Simulation summary

crystal  space group  theory  reflectivity at 450 nm [%]  reflectivity at 550 nm [%]  reflectivity at 633 nm [%]  reflectivity at 650 nm [%]
BiAu5Mg4  P4/mmm  r²SCAN  76  78  79  79
In5Rh6Hf  Cmmm  r²SCAN  50  49  48  48
ZnNiGe  F-43m  r²SCAN  45  45  55  58
CuIr3La2Si4  P-4m2  r²SCAN  37  51  55  57
La2Rh3CuAs4  P-4m2  r²SCAN  41  37  41  43
Ni7Si8  P2/m  r²SCAN  47  49  49  49
Al7Cu2LaCa2  R-3m  r²SCAN  58  61  61  61
Zn4PtPd3  Pmmm  r²SCAN  48  54  62  64
MnFeNi6  P4/mmm  r²SCAN  65  63  66  66
Zr2CN  P4/mmm  r²SCAN  25  21  42  47
LaSb (lanthanum antimonide)  P4/mmm  r²SCAN+rVV10  50  48  51  52
Ni4SrP3  P4/mmm  r²SCAN  34  53  62  63